When cleavage through a sheet of Zn on Al sites in the (111) plane of Al [Fm-3m] (3.63 Zn per nm² or 1 per 4 primitive cells of the plane, neutral cell, cut between atomic planes 2.30 Å apart) is calculated with PBEsol on rescaled r2SCAN geometries (remark: not checked against measurements), the relaxed W_sep (total for the two surfaces) is 1.917 J/m².
We ran r2SCAN+rVV10 on r2SCAN geometries on cleavage along the (111) plane of Rh [Fm3̄m] (interlayer spacing 2.19 Å at the cleavage plane) (remark: not checked against measurements) and found that its relaxed work of separation W_sep in the 1×1 surface cell (both surfaces combined) is 5.31 J/m², its unrelaxed work of separation (both surfaces combined) is 5.38 J/m² and its critical stress σc for rigid cleavage, estimated at the r²SCAN peak-stress opening is 37.1 GPa.